amorphous Bi24Te76 oxide by r²SCAN+rVV10 (remark: a learned potential made the glass) → density 6.283 g/cm³, modulus of elasticity in tension 42.1 GPa, mean number of nearest neighbours around a cation 4.46, average bond distance 2.091 angstrom, formation energy per atom -1.15 eV atom⁻¹
amorphous aluminum magnesium silicon potassium oxide (Mg/(Al+Mg+Si+K) = 0.21, Si/(Al+Mg+Si+K) = 0.18, K/(Al+Mg+Si+K) = 0.11) by r²SCAN+rVV10 (remark: a learned potential made the glass) → density 2.776 g/cm³, modulus of elasticity in tension 98.9 GPa, mean number of nearest neighbours around a cation 4.75, average bond distance 2.030 angstrom, formation energy per atom -3.06 eV atom⁻¹